Computed values

Formula & Space group & System & Theory & Surface energy [J m⁻²] \\
\hline
Sc2CaS4 (001) & No. 62 & - & r2SCAN & 0.72 \\
CuBaTe2 (10-2) & No. 14 & - & r2SCAN & 0.18 \\
Ca2TaN3 & C2/c & (10-1) surface & r2SCAN & 1.21 \\
TiBi2O5 (110) & No. 36 & - & PBEsol & 0.77 \\